## ordered In₀.₁₂₅Ga₀.₃₇₅Al₀.₅N (Cm)
r2SCAN+D4 results
calculated band gap: 2.57 eV

## ordered Sn₀.₅Si₀.₅O₂ (C2)
LDA results
shortest distance from Sn to its first shell of neighbours: 1.903 Å
longest distance from Sn to its first shell of neighbours: 1.933 Å

## ordered TaS₀.₂₅Se₁.₇₅ (P3m1)
LDA results
remark: doubtful
density of states within about 0.4 eV of the Fermi level: 0.639 states/eV per atom

## MoCrC2S2 (P2/m)
PET-OMat-S (machine-learned potential) results
remark: without LO-TO splitting
highest zone-center phonon frequency: 713 cm⁻¹